When interstitial N in monoclinic HfO2 (P21/c) (net spin 1 μB at charge 0 and 0 μB at charge -1) is calculated with HISS + one-dimensional multiphonon theory with HSE06 coupling (remark: the host also self-traps holes; other routes probably dominate; near or past the s-wave limit, so it only shows fast capture; depends on where the coupling is taken; such values missed their lab check badly, and real capture can be far faster), the direct MPE hole capture cross section at 300 K (initial charge -1) is 3.6e-18 cm².